Calculated properties

Sr2MgReO6 (space group C2/m), (001) surface, ending in half a plane of Mg over O
functional: r2SCAN
outer atoms move out from slab middle (Mg): -0.29 Å

Pd5Ge(010) (space group C2/m, #12), terminated by Pd5Ge over Pd5Ge
functional: r2SCAN
outer atoms move out from slab middle (Ge): -0.14 Å